First-principles data

crystal & system & theory & remark & XPS chemical shift of Zr 3d5/2 from the substrate component [eV] \\
\hline
hydroxylated m-ZrO$_{2}$(-111) slab with 4.5 bridge-bonded OH per nm² of surface & surface Zr atom (bonded to 6 O, and to B of the adsorbate; 1.5 Å below the adsorbate-free surface's top heavy atom) beside reacted B2H6 (rearranged), coverage = 0.75/nm2 & PBEsol ΔSCF on r2SCAN+rVV10 geometries & its lab check passed, but had no case like this; other products may be lower; less sure for a transition metal in a compound & 0.27 \\